Within vdW-DF-cx, the (11-20) surface of HfWN2 in P-6m2 (8.8 Å film) is found to have an average DOS within approximately ±0.2 eV of the Fermi level of 0.454 states/eV per atom.